Simulation summary

HNMe2 adsorbed on Ir(111), with a quarter layer of O in fcc hollows (2×2), non-dissociative adsorption, θ = 0.98 nm⁻² by rev-vdW-DF2 -> shortest N-Ir bond length between adsorbate and surface 2.23 angstrom